| crystal | symmetry | theory | calculated bandgap [eV] |
|---|---|---|---|
| Ga2SiTe | I-42d | DD-RSH-CAM with spin-orbit coupling | 1.2 |
| Ca3Al2O6 | P1 | HSE06 | 5.1 |
| Zn2Si2AsP3 | C2 | G0W0 with spin-orbit coupling | 2.0 |
| Hg2Cd2ZnSe5 | I-4m2 | HSE06 | 0.8 |
| ZrAuIn | F-43m | HSE06 | 0.7 |
| Sr2CuCrO3S | P4/nmm | HSE06 | 3.0 |
| YIr2O6 | P-31m | HSE06 | 0.8 |
| Bi24WSb7Te48 | Cm | r²SCAN+rVV10 | 0.5 |